Simulation summary

## N DB with three Ga back bonds near the Si3N4/Al0.25Ga0.75N interfaces on the polar faces, 0.9 Å into the Al0.25Ga0.75N from interface 2, the N face, (000-1), of Al0.25Ga0.75N against Si3N4, total charge 0, reaction: N-H + H′2 → N-H′ + HH′
HSE06 results
remark: one path at one site in one model; an end point may not be fully relaxed; more than one step, with one saddle converged; the path dips below its end; not checked against measurements
reverse energy barrier: 0.84 eV

## bare Cu(111), ordered monolayer of the alcohol C18H38O (R-OH → RO* + ½ H2, R = octadecyl), 3.64 molecules per nm², 1 per cell
rev-vdW-DF2 results
remark: not checked against measurements
monolayer formation energy per molecule from the uncoated substrate and the vapor (negative values favorable): -1.68 eV
energy change per unit area on reaction of the gas with the uncoated surface (negative if energy is released): -6.1 eV/nm²
bare-substrate work function: 5.07 eV

## thermal ALD cycle MoI4 → purge → SiH2I2 → purge for MoSi2 on Si-terminated MoSi2(112) of the tetragonal phase, doses: 10 Pa for 2 s then 100 Pa for 10 s, with 5 s purges
a mean-field microkinetic model on rev-vdW-DF2 (worse than guessing on published processes) results
remark: this model missed its lab check; growth from the precursor alone may be false; some by-products' volatility is assumed; saturation is unsure, as dense layers rebuild the surface; no growth of MoSi2; that may be false, as this functional puts deposition too far uphill
net areal density of Mo atoms added per cycle at 100 °C: 0.052 atoms/nm²
net areal density of Si atoms added per cycle at 100 °C: 0.031 atoms/nm²

## amorphous HfO2 with 6.7 OH per nm², reaction butanal → C4H7O* + H* (as an enolate), 1.19 nm² cell, gas at 10 Pa
transition-state theory on HSE06-D3(BJ)//r2SCAN+rVV10 results
remark: r2SCAN+rVV10 missed its lab check on sticking probabilities; one patch of a glass that a learned potential made
Arrhenius activation energy at 250 °C, relative to the adsorbed state: 0.84 eV
log10 of the rate constant from the adsorbed state in s⁻¹ at 250 °C: 4.5
base-10 logarithm of the reverse rate coefficient in s⁻¹ at 250 °C: 6.1
log10 of the site-normalised forward rate (s⁻¹) at 250 °C, reverse step neglected: 1.9

## reaction Rh(acac)(CO)2* + O* → Rh(CO)2* + CH3C(O)2CHC(CH3)O* on Rh(111) precovered with 5.1 O per nm², 1.57 nm² cell, acac: acetylacetonate
optB88-vdW//rev-vdW-DF2 results
remark: the same calculation in rev-vdW-DF2 missed its lab check on clean surfaces' barriers; the barrier may be too low, as DFT didn't follow the whole path; DFT didn't follow the whole path
activation energy relative to the separately adsorbed reactants: 1.74 eV

## loss of Cl from the adsorbed amidinate complex Al(Me-amd)Cl to form Al(Me-amd)* + Cl* on Al3Sc(111) with a mixed Al–Sc top layer, Me-amd: N,N'-dimethylacetamidinate
r2SCAN+rVV10//rev-vdW-DF2 results
remark: this method puts whole depositions too far uphill
ΔE of reaction with adsorbates at infinite separation: 0.15 eV

## amorphous MoO3 with 4.1 OH per nm² (a model of molybdenum's native oxide), Mo(CO)6 adsorbed, 1.46 nm² cell
optB88-vdW//r2SCAN+rVV10 results
remark: not checked against measurements; one patch of a glass that a learned potential made
molecular ΔE_ads (negative for binding): -0.86 eV

## amorphous multicomponent oxide with In, Ga and Zn cations in a mole ratio of 1:3:6, O atom (bonded to 2 In and 2 Zn; to 2 In and 1 Zn without the defect; 3.67 Å from the defect) at an O vacancy holding one H (charge -1; as H on metal; the missing O was bonded to 1 In, 1 Ga and 1 Zn; nearest metals Ga at 2.1 Å, Zn at 2.3 Å, Zn at 3.1 Å, In at 3.4 Å and Zn at 3.5 Å)
r²SCAN results
remark: not checked against measurements; a learned potential made the glass; it may ionize in a larger cell; metals trap two of the electrons, and in HSE06 such forms are almost never as stable as charge +1; without the cell's charged background, about 0.2 eV higher per unit of positive charge; with the core hole its sign may differ
initial-state ΔBE(O 1s) vs. the O mean in the defect-free film: -0.58 eV
O 1s binding energy shift without final-state effects, relative to the same atom in the absence of the defect: -0.14 eV

## gallium nitride (GaN), vacancy–Al complex (Vac(Ga)–Al(Ga)), charge 0, spin 3/2, about Cs symmetry, nucleus: Ga with 4 N at 1.91 to 1.96 Å, 3.83 Å from the atom with the most spin, mean of 2 alike
PBEsol on HSE06 geometries results
remark: the isotropic part lacks core polarization
isotropic hf interaction constant a of ⁶⁹Ga: -26.1 MHz
b(⁶⁹Ga) (axial hf term, A∥ = a + 2b): 0.15 MHz

## amorphous HfO2 between TaN(001) electrodes with 4.8 more O per nm², N atom (bonded to 5 Ta at 2.15 to 2.36 Å; in the electrode's outer plane) in a stack
PBEsol ΔSCF on r2SCAN geometries results
remark: atoms' shifts narrowly missed their lab check; one small model of the interface; the stack has a lower, rebuilt form
Fermi-level-referenced N 1s binding energy (calibrated with one measured line): 397.55 eV
shift in N 1s binding energy from its average over the electrode's interior nitrogen atoms: -0.75 eV
N 1s BE shift due to initial-state effects, relative to the average BE inside the electrode: -0.73 eV
final-state contribution to the N 1s core-level shift relative to the mean line inside the electrode: -0.02 eV

## Hf(OEt)4 adsorbed on W(110), with half a layer of O in threefold hollows (2×1), undissociated, 0.59 molecules/nm²
rev-vdW-DF2 results
remark: not checked against measurements; counts from the monomer, though the vapour can be largely dimers
E_ads (negative for stable adsorption): -2.40 eV

## polar o-Hf0.5Zr0.5O2 (Pca2_1) with a cation sublattice that is 12.5% W and 6.25% vacant, the vacancies compensating the W, fully relaxed, one Zr14Hf12W4O64 special quasirandom structure (SQS), single-domain, x_1 along the long axis and x_3 along P, with P referenced to fluorite
LDA results
remark: not checked against measurements
piezoelectric coefficient e31: -3.25 C m⁻²
piezoelectric coefficient e32: -1.44 C m⁻²
piezoelectric coefficient e15: -0.51 C m⁻²
piezoelectric coefficient e24: 0.27 C m⁻²

## amorphous In-Ga-Zn oxide (In:Ga:Zn = 4:1:1), O atom (bonded to 2 In and 1 Ga; to 2 In, 1 Ga and 1 Zn without the defect; 2.67 Å from the defect) at an O vacancy holding two H (charge 0; as two H on metals; the missing O was bonded to 2 In, 1 Ga and 1 Zn; nearest metals Ga at 2.0 Å, In at 2.4 Å, Zn at 2.4 Å, In at 2.5 Å and In at 3.2 Å)
r²SCAN results
remark: such values missed their lab check; a learned potential made the glass
NQCC C_Q for ¹⁷O: 5.62 MHz
ηQ: 0.46

## Ti2AlN (P63/mmc, No. 194), Si substitutional on N
PBEsol on r2SCAN geometries results
remark: not checked against measurements
solution energy of Si relative to bulk Si and N2: 5.81 eV

## monoclinic (P21/c) ZrO2 with Mg on 3.12% of the cation sites and compensating vacancies on 1.56% of the O sites, clamped to the polar phase's (001) plane at -2% biaxial strain, in its own lowest orientation, one quasi-random Zr31MgO63 cell
HSE06 on r2SCAN+rVV10 geometries results
remark: not checked against measurements
HOMO energy relative to the polar Pca2_1 film, anion-aligned: -0.11 eV
conduction-band offset relative to the polar Pca21 film (anion-aligned): -0.05 eV

## the reaction CH3NCH2* → CH3NCH* + H* on Si-terminated C49-TiSi2(021) (axes a < c < b)
rev-vdW-DF2 results
remark: not checked against measurements
ΔE of reaction with adsorbates at infinite separation: -0.12 eV

## H interstitial in amorphous In-Ga-Zn-O (In:Ga:Zn = 2:1:3), O-In3Zn1 sites, averaged
r²SCAN results
remark: a learned potential made the glass; not checked against measurements
energy relative to the mean O site, charge state +1: 0.01 eV

## β-Si3N4(0001) with surface densities of 6.0 nm⁻² for NH2 and 6.0 nm⁻² for NH, band of the symmetric C-H stretch of CH3 bonded to Si (2 modes per cell) at the reacting site after the step N-H* + SiMe3Cl → N-SiMe2Cl* + CH4, cell area 1.5 nm²
HSE06-D3(BJ) results
remark: such values missed their lab check in r2SCAN+rVV10; the product may have lower forms
intensity-weighted harmonic frequency ΣI_iω_i/ΣI_i: 3043 cm^-1

## perovskite SrTiO3 with 1 Ga for Ti and 1 Nb for Ti in 4 formula units, lowest arrangement found, stress-free, space group P4/m, pseudocubic axes a ≤ b ≤ c, single domain at 0 K and fixed strain
LDA results
remark: the same calculation in r2SCAN+rVV10 missed its lab check; functionals disagree over twofold along one direction; functionals disagree on whether it's polar; omits the quantum motion that keeps real SrTiO3 non-polar
Tr(ε_static)/3: 195
static εr (E ∥ a): 125
static dielectric constant along b: 125
εc(0): 335

## gas-phase dissociative electron attachment e⁻ + Ti(tBu)Cl3 → TiCl3⁻ + tBu
PBE0-D3(BJ)//ωB97X-D3(BJ) results
remark: not checked against measurements
thermochemical threshold Eth(0 K): -0.17 eV

## gas-phase reaction Ru(allyl)2(cod) + H2 → Ru(allyl)H(cod) + propene, cod: 1,5-cyclooctadiene
ωB97M(2)//PBE0-D3(BJ) results
remark: not checked against measurements; oxidative addition wasn't searched
ΔH^‡ at 298 K for one step, referenced to isolated reactants: 128.4 kJ/mol

## monolayer h-BN, etch step ClF3(g) → ClF2 (near the surface, with no covalent bond to it) + F (on 1 B), where the ClF2 is held as an anion (ClF3 breaking its Cl-F bond), 1.35 nm² cell
transition-state theory on RPBE//r2SCAN+rVV10 results
remark: not checked against measurements; a spin crossing wasn't calculated; its electronic state is in doubt
log10 of the forward rate per vacant site (s⁻¹) from the gas at a reactant partial pressure of 1 Torr and 25 °C: -10.2
log10 of the forward rate per vacant site (s⁻¹) from the gas at a reactant partial pressure of 1 Torr and 250 °C: -4.9
log10 of the forward rate per vacant site (s⁻¹) from the gas at a reactant partial pressure of 1 Torr and 600 °C: -1.8

## amorphous In-Ga-O with In:Ga = 1:5, O atom (of those within 4 Å) whose 1s level changes most at an O vacancy holding one H (charge +1)
HSE06 ΔSCF on r2SCAN geometries results
remark: not checked against measurements; a learned potential made the glass; without the cell's charged background, about 0.2 eV higher per unit of positive charge; some sites include a lasting rearrangement of the glass
mean O 1s core-level binding-energy shift over 6 sites (relative to the O mean in the defect-free film): 0.29 eV
XPS binding-energy shift of O 1s from the oxygen average in the defect-free film (lowest value among 6 sites): -0.50 eV
maximum ΔEB(O 1s) over 6 sites, referenced to the mean for O in the defect-free film: 0.65 eV

## electron-impact ion-pair formation from gas-phase SiCl2(OSiH3) yielding SiCl2⁻ and rearranged SiH3O⁺
r2SCAN-D4//ωB97X-D3(BJ) results
remark: not checked against measurements
thermochemical threshold Eth(0 K): 8.94 eV

## abstraction reaction ReF6 + SiH3 → ReF5 + SiH3F in the gas phase
ωB97X-D3(BJ) results
net atomic charge of Re in the first product by Hirshfeld partitioning: 0.89 e
Si-F bond length in the second product (bond formed by the reaction): 1.61 Å
Mayer bond index for the Si-F bond formed in the second product: 1.06
q(Si) (Hirshfeld, second product): 0.43 e

## freestanding HfO2 membrane with (001) faces and 6 cation layers, derived from the polar oIII polymorph (Pca2_1), P ∥ c, 1×2 supercell of area 52 Å², 2 OH⁻/H⁺ adsorbate pairs on the +/− polar faces, 2 Sm on Hf sites plus 1 V_O, dopants in the first cation layer at the − face
one-shot HSE06 on r2SCAN+rVV10 orbitals and geometries results
remark: not checked against measurements; sensitive to the arrangement of H; the k-mesh can miss a band edge; 4f levels left out
IE (positive polar face): 7.45 eV
ionization potential of the negatively polarized surface: 6.11 eV
depth of the conduction band minimum below the vacuum level of the positive polar face: 2.30 eV
E_vac − E_CBM at the negative polar face: 0.96 eV
calculated bandgap energy (counting any surface states): 5.2 eV

## polar orthorhombic (Pca21) ZrO2 with La on 6.25% of the cation sites and Ta on 6.25% of the cation sites, (001) film at -2% biaxial strain, one quasi-random Zr28La2Ta2O64 cell
HSE06 on r2SCAN+rVV10 geometries results
remark: not checked against measurements
calculated bandgap energy (counting any defect levels): 5.2 eV

## amorphous In-Zn-O with In:Zn = 1:1, O atom (bonded to 2 In and 2 Zn; 3.19 Å from the defect) at an O vacancy holding one H (charge -1; as H on metal; the missing O was bonded to 2 In and 1 Zn; nearest metals In at 1.6 Å, In at 1.8 Å, Zn at 2.3 Å, In at 3.2 Å and In at 3.3 Å)
HSE06 on r2SCAN geometries results
remark: such values missed their lab check; a learned potential made the glass; the structure isn't a minimum in HSE06; it may ionize in a larger cell; metals trap two of the electrons, and in HSE06 such forms are almost never as stable as charge +1; the sign means little, as η is near 1
NQCC C_Q for ¹⁷O: 2.06 MHz

## TiSi (Pnma), H trapped at a vacancy of Ti, H next to 3 Ti and 4 Si
r2SCAN+rVV10 on rescaled r2SCAN geometries results
remark: not checked against measurements
binding energy of interstitial hydrogen to the vacancy excluding ZPE (positive for attraction): 0.26 eV
H–vacancy binding energy (relative to interstitial H, positive for attraction, with r2SCAN ZPE correction): 0.29 eV

## 4H-silicon carbide, Co substitutional on Si, 4H, hexagonal silicon site, +1 charge state, defect density 1e20 cm⁻³, electron-phonon scattering neglected
HSE06 (partly with r2SCAN force constants) + T-matrix and Boltzmann transport results
remark: the same calculation in r2SCAN missed its lab check on dopants that give free carriers; the defect's scattering is probably a little low; from a small supercell, whose images affect the defect strongly
average inverse relaxation time for phonon-defect scattering at 2 THz (force-constant change ΔK only): 0.047 ns⁻¹
average inverse relaxation time for phonon-defect scattering at 3 THz (force-constant change ΔK only): 0.23 ns⁻¹
average inverse relaxation time for phonon-defect scattering at 4 THz (force-constant change ΔK only): 0.71 ns⁻¹
average inverse relaxation time for phonon-defect scattering at 6 THz (force-constant change ΔK only): 3.5 ns⁻¹
average inverse relaxation time for phonon-defect scattering at 8 THz (force-constant change ΔK only): 21 ns⁻¹
average inverse relaxation time for phonon-defect scattering at 12 THz (force-constant change ΔK only): 46 ns⁻¹

## Pca2₁ Hf0.5Zr0.5O2 with 6.25% Be on cation sites, compensated by vacancies on 3.12% of O sites, stress-free, one Hf15Zr15Be2O62 SQS, homogeneous ferroelectric reversal, oxygen shifting across the cation planes via the Pbcm phase
PBEsol results
remark: the same calculation in r2SCAN+rVV10 missed its lab check; real films switch at far lower fields
Ec (intrinsic, max. path slope, forward): 20.9 MV/cm
intrinsic coercive field for backward switching, from the steepest slope of the energy path: 22.1 MV/cm

## SiHCl3* → SiCl3* + H* on the Si-terminated tetragonal WSi2(112) surface
RPBE//rev-vdW-DF2 results
remark: not checked against measurements
ΔE of reaction with adsorbates at infinite separation: -1.26 eV